DFT results

Formula; Symmetry; System; Theory; Remark; Result
Zr3Ta2C5; C2/m, monoclinic; (100) facet, 18.7 Å film; HSEsol; -; density of states N(E) averaged over approximately EF ± 0.2 eV 0.272 states/eV per atom
LaPd4In2; I4/mmm, tetragonal; -; HSE06; -; density of states N(E) averaged over approximately EF ± 0.2 eV 0.365 states/eV per atom
Sc2AgGa2; P4/mbm, tetragonal; (100) facet, 6.7 Å film; HSE06; -; density of states N(E) averaged over approximately EF ± 0.2 eV 0.734 states/eV per atom
La2PTe; R3m; (11-20) surface, 17.0 Å film; r²SCAN+SOC; -; density of states N(E) averaged over approximately EF ± 0.2 eV 0.564 states/eV per atom
BaZnIn; C2/m, monoclinic; -; OFR2; -; density of states N(E) averaged over approximately EF ± 0.2 eV 0.754 states/eV per atom
ZrNi2Si; -; (10-10) film, about 10 Å thick (on the ordered crystal's own axes), with Pd for the outermost Ni; N12; -; density of states N(E) averaged over approximately EF ± 0.2 eV 0.724 states/eV per atom
Au2Cu13; P-1, triclinic; (001) facet, 11.0 Å film; PBEsol; -; density of states N(E) averaged over approximately EF ± 0.2 eV 0.325 states/eV per atom
Rh8Cu; I4/mmm, tetragonal; (110) facet, 22.6 Å film; r2SCAN; -; density of states N(E) averaged over approximately EF ± 0.2 eV 1.665 states/eV per atom
Ni7Cu3; C2/m, monoclinic; (110) facet, 10.1 Å film; HSE06; -; "density of states N(E) averaged over approximately EF ± 0.2 eV 0.220 states/eV per atom; spin polarisation in the vicinity of the Fermi level 4.80 %; largest on-site spin moment 0.980 μB"
HfTe4; P4/mcc, tetragonal; -; vdW-DF-cx; -; density of states N(E) averaged over approximately EF ± 0.2 eV 0.227 states/eV per atom
Y3NiAl3Ge2; P-62m, hexagonal; -; PBEsol; -; density of states N(E) averaged over approximately EF ± 0.2 eV 0.499 states/eV per atom
omega-titanium; -; (10-11) facet, 6.8 Å film; r2SCAN; -; density of states N(E) averaged over approximately EF ± 0.2 eV 1.629 states/eV per atom
NpS2; P4/nmm, tetragonal; (001) facet, 14.9 Å film; PBEsol+SOC; -; "density of states N(E) averaged over approximately EF ± 0.2 eV 1.796 states/eV per atom; largest on-site spin moment 3.157 μB; largest orbital moment magnitude on any atom 2.630 μB"
Ti2TaSn; P4/mmm, tetragonal; (110) facet, 4.8 Å film; r2SCAN; -; density of states N(E) averaged over approximately EF ± 0.2 eV 1.387 states/eV per atom
Y2InP; R-3m, rhombohedral; (11-20) facet, 5.8 Å film; WC; -; density of states N(E) averaged over approximately EF ± 0.2 eV 0.894 states/eV per atom
TaPt2S3Se3; Cm, monoclinic; -; LDA; -; density of states N(E) averaged over approximately EF ± 0.2 eV 0.494 states/eV per atom
BaRuZnP; -; (100)-cut slab, about 8 Å thick (on the ordered crystal's own axes), with Ni for the outermost Ru; HSE06; -; density of states N(E) averaged over approximately EF ± 0.2 eV 0.323 states/eV per atom
Ti2Al3; P4/m, tetragonal; (110) facet, 8.9 Å film; HSE06; -; density of states N(E) averaged over approximately EF ± 0.2 eV 0.532 states/eV per atom
Mo4ReS8Se2; Cm, monoclinic; freestanding sheet, 1 layer; LDA; doubtful: the average over energy may be far from the value at the Fermi level itself, and can even change the other way; density of states N(E) averaged over approximately EF ± 0.2 eV 0.570 states/eV per atom
Zr2NbRh; P4/mmm, tetragonal; (110) facet, 4.7 Å film; r2SCAN; -; density of states N(E) averaged over approximately EF ± 0.2 eV 1.111 states/eV per atom
V2MoAu; P4/mmm; (110) surface, 11.0 Å film; PBEsol; -; density of states N(E) averaged over approximately EF ± 0.2 eV 1.096 states/eV per atom
MoSi2-type Au2Al; I4/mmm; (100) surface, 10.0 Å film; HSE06; -; density of states N(E) averaged over approximately EF ± 0.2 eV 0.272 states/eV per atom
ScPd2Sn; -; (10-10)-cut slab, about 12 Å thick (on the ordered crystal's own axes); PBEsol; -; density of states N(E) averaged over approximately EF ± 0.2 eV 0.532 states/eV per atom
ScZrCoSi2; C2/m, monoclinic; (010) facet, 7.7 Å film; LDA; -; density of states N(E) averaged over approximately EF ± 0.2 eV 0.903 states/eV per atom
Mg3IrAu2; P4/mmm, tetragonal; (110) facet, 13.4 Å film; PBEsol; -; density of states N(E) averaged over approximately EF ± 0.2 eV 0.400 states/eV per atom
TiAuZn2; F-43m, cubic; (110) facet, 6.6 Å film; LDA; -; density of states N(E) averaged over approximately EF ± 0.2 eV 0.782 states/eV per atom
CeRuSn; C2/m; (010) surface, 9.5 Å film; PBEsol; -; density of states N(E) averaged over approximately EF ± 0.2 eV 1.276 states/eV per atom
Zr2TiGa2; P4/mbm, tetragonal; (100) facet, 3.5 Å film; r2SCAN; -; "density of states N(E) averaged over approximately EF ± 0.2 eV 0.768 states/eV per atom; spin polarisation in the vicinity of the Fermi level -1.17 %; largest on-site spin moment 1.657 μB"
Ag8Al; I4/mmm; (100) surface, 8.5 Å film; HISS; -; density of states N(E) averaged over approximately EF ± 0.2 eV 0.266 states/eV per atom
MoPt2; Immm, orthorhombic; -; optB88-vdW; -; "density of states N(E) averaged over approximately EF ± 0.2 eV 0.639 states/eV per atom; average Fermi velocity 5.155 10⁵ m/s"
NiCu; I41/amd, tetragonal; (001) facet, 5.2 Å film; HSE06; -; "density of states N(E) averaged over approximately EF ± 0.2 eV 0.169 states/eV per atom; spin polarisation in the vicinity of the Fermi level 36.59 %; largest on-site spin moment 0.960 μB"
Li2IrSi3; P63/mmc, hexagonal; (10-10) facet, 12.9 Å film; HSE12; -; density of states N(E) averaged over approximately EF ± 0.2 eV 0.148 states/eV per atom